DFT results

Q: What does DFT-PBEsol give for RbLuOS(11-20) (R3m) (5.5 Å thin film) (remark: doubtful: it includes the strain energy of another functional's geometry)?
A: The γ$_{surf}$ is 0.67 J/m².

Q: What does DFT-PBE give for thortveitite-type In$_2$Ge$_2$O$_7$(110) (C2/m) (10.6 Å thin film)?
A: The γ$_{surf}$ is 0.74 J/m².

Q: What does PBEsol+D3(BJ) give for the (100) surface of MgPbO2 (P4/nmm) (4.8 Å film) (remark: doubtful: it includes the strain energy of another functional's geometry)?
A: The γ$_{surf}$ is 1.63 J/m².

Task: estimate the DFT-PBEsol result for the (111) surface of L12 Ni3Mn (Pm-3m) (6.1 Å film).
Answer: γ$_{surf}$ 2.45 J/m²

Task: estimate the AM05 result for chalcopyrite AgGaS$_2$(110) (I-42d) (5.9 Å thin film) (remark: doubtful: it includes the strain energy of another functional's geometry).
Answer: γ$_{surf}$ 0.40 J/m²

Task: estimate the DFT-PBEsol result for the (110) surface of RuCuAl (F-43m) (7.9 Å film).
Answer: γ$_{surf}$ 1.69 J/m²

Q: What does PW91 give for BeHgZnTe$_3$(010) (Cm) (4.3 Å thin film) (remark: doubtful: it includes the strain energy of another functional's geometry)?
A: The γ$_{surf}$ is 0.16 J/m².

Q: What does DFT-PBE give for ordered In$_{0.5}$Ga$_{0.25}$Al$_{0.25}$P(11-20) (P3m1) (4.0 Å thin film)?
A: The γ$_{surf}$ is 0.48 J/m².

Q: What does PET-OMAD-S (machine-learned potential) give for the (010) surface of GeSiO4 (Cmmm) (12.3 Å film)?
A: The γ$_{surf}$ is 1.09 J/m².

Task: estimate the LDA (VWN) result for Cu(111) (12.4 Å thin film) (remark: doubtful: it includes the strain energy of another functional's geometry).
Answer: γ$_{surf}$ 1.80 J/m²
When Cu (Fm-3m) is measured, the mean surface energy is 1.67 J/m² (solid-vapour, used for boundary data at 1065 C).

Task: estimate the DFT-PBEsol result for RhCo(001) (C2/m) (15.8 Å thin film).
Answer: γ$_{surf}$ 2.65 J/m²

Task: estimate the PET-OMat-S (machine-learned potential) result for Hf$_2$CN(11-20) (R-3m) (4.8 Å thin film).
Answer: γ$_{surf}$ 3.20 J/m²